Computed values

| formula | symmetry | functional | remark | formation energy referenced to the Pmm2 phases of TaW3Si3Ge and NbW3Si3Ge [meV/atom] |
|---|---|---|---|---|
| Ge2NbSi6TaW6 | Fmm2, #42 | rSCAN | doubtful: it includes the strain energy of another functional's geometry | -0.002 |